Computed values

Calculations on the 155Gd Mössbauer parameters of orthorhombic Ga6Fe6Gd (space group Immm) with r²SCAN yield a gadolinium isomer shift δIS (rel. to source in SmPd3 matrix) of 0.45 mm/s, a Gd Mössbauer quadrupole coupling constant e²qQ of -3.30 mm/s, an EFG tensor eigenvalue Vzz for Gd of -7.51 ×10²¹ V/m² and a gadolinium electric field gradient (EFG) asymmetry parameter of 0.08.